With RPBE//rev-vdW-DF2, we obtain for the reaction 13/3 Al(CH3)3(g) + TiF4(g) → Al3Ti(s) + 4/3 AlF3(g) + 13/2 C2H6(g) (remark: this method missed its lab check, putting depositions too far uphill) an electronic energy change of the reaction, ΔE of -4.32 eV, a reaction free energy at 200 °C with each gas at 1 bar of -3.80 eV, a reaction free energy at 300 °C with each gas at 1 bar of -3.79 eV and a reaction free energy at 400 °C with each gas at 1 bar of -3.76 eV.

With r2SCAN+rVV10, we obtain for rutile TiO2 with 1 Ti replaced by Be and 1 oxygen vacancy in a supercell of 12 formula units (lowest arrangement found, stress-free, space group P1) (remark: not checked against measurements) an average length of the bonds to titanium of 1.935 angstrom, a shortest Ti bond length of 1.747 angstrom, an effective co-ordination number of titanium of 5.5, a largest deviation of Ti from its ideal lattice site of 0.37 angstrom, an average length of the bonds to beryllium of 1.559 angstrom and a shortest Be bond length of 1.527 angstrom.

With r2SCAN+rVV10 with HSE06 band edges, we obtain for interstitial C in 2H-WSe2 (P63/mmc) (remark: a lower state may be missing) a 0–0 transition energy for electron capture starting from charge state 0 of 0.75 eV, a lattice relaxation energy for electron capture by the 0 charge state of 0.35 eV, a ⟨ħω⟩ (e⁻ capture, initial q = 0) of 20 meV, a lower bound on the Huang–Rhys factor S for electron capture in charge state 0 of 17.5, a classical electron capture barrier for charge state 0 of 0.11 eV and a PL FWHM (300 K, electron capture, initial charge 0) of 0.33 eV.

Calculations on a vacancy of N beside a vacancy of N in free-standing monolayer h-BN with r2SCAN+rVV10 with spin–orbit coupling (remark: such values missed their lab check) yield a (2+/+) level relative to the valence band maximum of -1.61 eV, a (+2/+1) transition level referenced to vacuum of -7.65 eV, a (+/0) level relative to the valence band maximum of 0.35 eV, a (+1/0) transition level referenced to vacuum of -5.69 eV, a (0/−) level relative to the valence band maximum of 3.84 eV and a (0/-1) transition level referenced to vacuum of -2.20 eV.

Calculations on O3(ads) on Rh(211) with r2SCAN+rVV10//rev-vdW-DF2 (remark: the same calculation in rev-vdW-DF2 missed its lab check on binding energies; some starts fell apart, so it may be short-lived; the slab's lower magnetic state isn't used) yield a Gibbs free energy change on adsorption (harmonic) at 200 °C and 10 Pa of -2.23 eV, a Gibbs free energy change on adsorption (harmonic) at 300 °C and 10 Pa of -2.00 eV and a Gibbs free energy change on adsorption (harmonic) at 400 °C and 10 Pa of -1.77 eV.

Calculations on an Al atom (bonded to 4 N at 1.89 to 1.91 Å; 3.4 Å from the defect's centre; 4.2 Å into the Al0.25Ga0.75N from the interface at the Ga face (0001) of GaN) at interstitial H (charge +1; 5.4 Å into the Al0.25Ga0.75N from the interface at the Ga face (0001) of GaN) in a stack of pseudomorphic Al0.25Ga0.75N layer on a GaN(0001) substrate with HSE06 ΔSCF (remark: atoms' shifts narrowly missed their lab check; one small model of the interface; the alloy is an ordered stand-in; the frozen core made Al's shifts 12% off in test molecules) yield an Al 2p XPS chemical shift relative to the average binding energy inside defect-free Al0.25Ga0.75N of 0.41 eV.

With transition-state theory on r2SCAN+rVV10, we obtain for WCl5 adsorbed on amorphous SiO2 with a methylated surface, used as a model of SiOCH, having 2.8 Si-CH3 and 1.4 OH per square nanometer (1.45 nm² cell) (remark: not checked against measurements; one patch of a glass that a learned potential made; the slab may have a lower form) an Arrhenius desorption activation energy of the intact molecule at 250 °C of 0.81 eV, a log10(A_des / s⁻¹) for molecular desorption at 250 °C of 17.6, a log10(k_des/s⁻¹) for molecular desorption at 150 °C of 8.0, a log10(k_des/s⁻¹) for molecular desorption at 250 °C of 9.8, a log10(k_des/s⁻¹) for molecular desorption at 350 °C of 11.1 and a log10(k_des/s⁻¹) for molecular desorption at 450 °C of 11.9.

Calculations on the gas-phase dissociative electron attachment e⁻ + CoI(CO)2 → Co(CO)2⁻ + I with PBE0-D3(BJ)//ωB97X-D3(BJ) (remark: not checked against measurements; a ground state's spin is unsure) yield an Eth (thermochemical, 0 K) of 1.94 eV.

Calculations on an excess Sc atom in non-crystalline Si3N4 (charge 0, mean over cells' lowest sites) with r2SCAN+rVV10 on r2SCAN geometries (remark: not checked against measurements; a learned potential made the glass; the guest binds to a flaw of the glass in some cells; charge or spin leaves the guest in some cells; the glass settled further in some cells) yield a formation energy with μ_Sc = E(bulk Sc) of -1.58 eV and a solution energy (atomic Sc reference) of -5.78 eV.

With LAK on r2SCAN geometries, we obtain for an O atom (bonded to 2 In and 1 Ga; 3.39 Å from the defect) at an O vacancy holding two H (charge +2; as one H on metal and a hydroxyl; the missing O was bonded to 3 In; nearest metals In at 2.1 Å, In at 2.5 Å, Zn at 2.8 Å, In at 2.9 Å and Zn at 3.4 Å) in amorphous oxide with a metal composition of In:Ga:Zn = 4:2:3 (remark: such values missed their lab check; a learned potential made the glass) a C_Q(¹⁷O) of 3.40 MHz.

Calculations on Ti on Ga's site in wurtzite GaN (P63mc) (charge +1, no free-carrier scattering, 1e20 defects/cm³, averaged over directions) with HSE06 (partly with r2SCAN force constants) + T-matrix and Boltzmann transport (remark: the same calculation in r2SCAN missed its lab check on dopants that give free carriers; the defect's scattering is probably a little low; from a small supercell, whose images affect the defect strongly) yield a phonon thermal conductivity kph at 300 K for a Casimir length of 20 nm of 19.1 W/(m·K), a phonon thermal conductivity kph at 300 K for a Casimir length of 100 nm of 48.8 W/(m·K) and a phonon thermal conductivity kph at 300 K for a Casimir length of 1000 nm of 105 W/(m·K).

Calculations on a free-standing (111) nanofilm (thickness 1.22 nm) of CoAl (cobalt monoaluminide) (Pm-3m) (15 atomic layers, both faces Al-terminated) with RPBE on rescaled PBEsol geometries (remark: this method missed its lab check on elements' work functions) yield a work function Φ of 4.47 eV.